Compound; Case; Theory; Remark; Initial-state Zr 3d binding-energy shift from the perfect crystal (one atom 3.2 Å from the defect's centre) [eV]; Initial-state Zr 3d binding-energy shift from the perfect crystal (one atom 3.3 Å from the defect's centre) [eV]; Initial-state Zr 3d binding-energy shift from the perfect crystal (one atom 3.5 Å from the defect's centre) [eV]
m-ZrO₂; complex formed by a Cl substitutional on O and an Al substitutional on Zr, q = 0, 3-fold coordinated O site, host O–Zr bond lengths 2.05–2.16 Å; r²SCAN; such values missed their lab check, which had only other elements; -0.04; -0.05; 0.10